Calculated properties

According to PBEsol, Co5Al4Ge [P4/mmm] has a net spin moment of 0.1 μB/atom.

At the EV93 level, GaBP2 [P-4m2] shows a hole eff. mass (directional harmonic avg.) of 0.258 m0.

According to r2SCAN, Na2InLaIBr5 [P1] has a ρ_calc of 3.807 g/cm3, a nearest-neighbor distance averaged over all atoms of 2.984 Å, a cell length a of 7.603 Å, a length of lattice vector b of 7.715 Å, a c lattice constant of 8.241 Å and an average distance from the La site to its 6 nearest neighbors of 3.001 Å.

According to PET-OMAD-S (machine-learned potential), NbAl5 [Amm2] has a lowest optical phonon frequency at Γ (imaginary shown as negative) of 127.6 cm^-1.

According to PBEsol, InGa5P3As3 [P3m1] has an average volume per atom of 22 A^3/atom.

At the MACE-MPA-0 (machine-learned potential) level, Ti5TaAl2C4 [P-3m1] shows a shear modulus (VRH average) of 108.2 GPa, a Young's modulus E in the Hill approximation of 262.0 GPa, a c11 of 367.6 GPa, a c12 of 117.9 GPa, a c13 of 65.01 GPa and a c33 of 200.8 GPa.

At the PBEsol level, In3GaAlP5 [R3m] shows a formation energy per atom of -0.3 eV atom⁻¹.

At the HSE12s level, Zr2ZnN [C2/m] shows a calculated bandgap of 0.0 eV.